[r2SCAN with HSE06 band edges] tetragonal Rb2Cu2TiS4 (space group P42/mcm, no. 132), N substituting for S (N_S): number of unpaired electrons in the +1 charge state = 0.00, number of unpaired electrons in the 0 charge state = 1, number of unpaired electrons in the -1 charge state = 0.00